First-principles data

Within HSE06 at r2SCAN's lattice, the Al_C-B_C complex in cubic diamond (C) (C3v-symmetric defect, net charge -1) is found to have a mean B–C distance (defect B to 3 C neighbours) of 1.533 angstrom.